DFT results

orthorhombic SnC (tin carbide) (Imm2) | DFT-LDA | volume 15.5 Å³/atom
hexagonal TiRhGe (P6₃/mmc) | DFT-LDA | density of states within about 0.2 eV of the Fermi level 0.647 states/eV per atom
tetragonal Au₃Zn₂ (I4/mmm) | r2SCAN meta-GGA | density 14.97 g/cm³ | mean distance to the nearest neighbour 2.699 Å | lattice constant a 3.034 Å | lattice constant c 17.39 Å | mean distance from the Zn site to its 12 nearest neighbours 2.820 Å
rhombohedral Al₂N (R-3m) | r²SCAN+D3(BJ) | volume 10.7 Å³/atom
tetragonal GeS₂ (germanium(IV) sulfide) (I-42d), -1.2% (110) biaxial strain | HSE06 hybrid DFT | theoretical band gap 3.77 eV; vs experiment: unstrained GeS2 (amorphous): optical gap = 3.2 eV (298 K, approximate)
Mo3Rh2Pt (P-6m2) | MACE-MPA-0 (machine-learned potential) | bulk modulus 265 GPa
VIr5 (P4/mmm) | MACE-MPA-0 (machine-learned potential) | lowest optical phonon at the zone centre (negative if imaginary) 65.63 cm⁻¹
tetragonal NaCu₂VSe₄ (P-42m) | r2SCAN meta-GGA | lowest optical phonon at the zone centre (negative if imaginary) 59.38 cm⁻¹
rhombohedral ordered In₀.₈Al₀.₂As₀.₈Sb₀.₂ (R3m) | r²SCAN50 | theoretical smallest direct gap 1.940 eV
rhombohedral Ti₂InC (R3m) | HSE12s | density of states within about 0.2 eV of the Fermi level 0.228 states/eV per atom | mean Fermi velocity 5.777 10⁵ m/s
Ag2Zn2AlInSe6 (P1) | DFT (PBEsol) | volume 24.5 Å³/atom
trigonal Cr₆O (P-31m) | DFT (PBEsol) (remark: without LO-TO splitting) | top optical phonon 584 cm-1
tetragonal Ba₂Cu₂ZnO₂Se₂ (I4/mmm) | PET-OMat-S (machine-learned potential) | volume 19.0 Å³/atom
Sc2ZrN3 (P-3m1) | PET-OMat-S (machine-learned potential) | volume 11.7 Å³/atom
Na7SbO6 (R3) | DFT-LDA (remark: doubtful: it includes the strain energy of another functional's geometry) | energy of formation -1.67 eV/atom
Nb6RhPt (Pm-3) | SG4 | longitudinal speed of sound in a polycrystal 5.711 km/s | transverse speed of sound in a polycrystal 2.955 km/s | elastic Debye temperature 384.9 K